Computed values

- tetragonal BeSiSb2(110) surface (I-42d), film thickness 10.2 Å: SevenNet-l3i5+D3(BJ) (machine-learned potential) γ_surf 0.85 J/m^2
- ZrPd2In, (110)-oriented slab, ~7 Å thick: TASK work function Φ 3.81 eV
- tetragonal ordered In0.8Al0.2As (I-4): MACE-MPA-0+D3(BJ) (machine-learned potential) G_Hill 22.92 GPa, Young's modulus (Voigt–Reuss–Hill average) 61.24 GPa, elastic modulus C11 86.29 GPa, elastic modulus C12 45.92 GPa, elastic modulus C13 54.16 GPa, elastic modulus C33 78.92 GPa
- monoclinic Tl2RuCl2Br4 (C2/m): HISS largest on-site spin moment 1.630 Bohr magnetons
- hexagonal Ti6BP2(10-10) surface (P-62m), film thickness 5.6 Å: r²SCAN electronic DOS in a window of about ±0.2 eV centered on the Fermi energy 1.225 states/eV per atom
- SrPdNiGa5 (Imm2), (010) surface, 10.7 Å film: r²SCAN γ_surf 1.13 J/m^2
- monoclinic MgPbSe2(100) surface (C2/m), film thickness 4.0 Å: HSE mean nearest-neighbor separation 2.563 Å, geometric slab thickness excluding atomic radii 2.374 Å, minimum interatomic distance 2.490 Å
- Rh3Ga, (111)-oriented slab, roughly 13 Å in thickness, outermost Ga sites occupied by In: HSE12s work function Φ 4.75 eV
- Ta4TiC5 (Immm): GGA-PBEsol electronic DOS in a window of about ±0.2 eV centered on the Fermi energy 0.292 states/eV per atom
- monoclinic Ca4Sn2S3O5 (Pm): MACE-MPA-0 (machine-learned potential) incompressibility 75 GPa
- K3MoO3F3 (R3), S substituting for O, 1 in 12: HSE unit-cell parameter a 6.255 Å, unit cell dimension c 15.73 Å, average distance from the dopant site to its nearest neighbor 2.234 Å, relative change in volume per atom 2.816 %
- In8Al2As8BiSb (Pm): HSE (remark: doubtful: it includes the strain energy of another functional's geometry) mixing energy relative to In4AlAs4Sb and In4AlAs4Bi in the R3m structure 2.339 meV/atom